Simulation summary

DD-PBE0 on HSE06 geometries run on aluminium nitride, complex of an yttrium-for-aluminum substitution and the nitrogen self-interstitial (Y(Al)–N(i)), charge +1, spin 1, about C1 symmetry, nucleus: Al with 5 N at 1.85 to 2.30 Å, 2.3 Å from the atom with the most spin finished: ²⁷Al nuclear quadrupole coupling constant (NQCC) = 17.4 MHz, local spin population from Voronoi analysis = 0.020 electrons